First-principles data

crystal	system	functional	remark	result
bare TiN(100)	surface Ti atom (bonded to 5 N, and to Cl of the adsorbate; level with the adsorbate-free surface's top heavy atom; one of 3 alike) beside intact adsorbed GaCl3, coverage 0.86 per nm²	r2SCAN ΔSCF on r2SCAN+rVV10 geometries	its lab check passed, but had no case like this; partly dissociated, with a bond stretched by over 18%; its calibration, in a metal, may not carry over; at best metastable, as a reacted form is lower	binding energy of the Ti 2p3/2 photoemission line (zero at the Fermi level, calibrated using one measured line) 455.02 eV
clean C54-TiSi₂(001) slab	surface Ti atom (bonded to 8 Si, and to Cl of the adsorbate; 0.1 Å above the adsorbate-free surface's top heavy atom; one of 2 alike) beside reacted SnCl4 (split into Cl2Sn (on Si and Ti) and 2 × Cl (on Ti)), θ = 0.64 nm⁻²	r2SCAN ΔSCF on r2SCAN+rVV10 geometries	its lab check passed, but had no case like this; the thin slab distorts; the surface is metastable, as it has a lower form; its calibration, in a metal, may not carry over; other products may be lower	binding energy of the Ti 2p3/2 photoemission line (zero at the Fermi level, calibrated using one measured line) 454.26 eV
clean anatase TiO₂(101)	surface Ti atom (bonded to 5 O, and to Cl of the adsorbate; 0.8 Å below the adsorbate-free surface's top heavy atom; one of 3 alike) beside intact adsorbed HfCl4, θ = 0.86 nm⁻²	PBEsol ΔSCF on r2SCAN+rVV10 geometries	its lab check passed, but had no case like this; its calibration, in a metal, may not carry over; less sure, as electrons probably drifted into a level that the hole pulls down; less sure for a transition metal in a compound	Ti 2p3/2 BE (vs. E_vac of the adsorbate-free surface, one-point calibration to experiment) 462.95 eV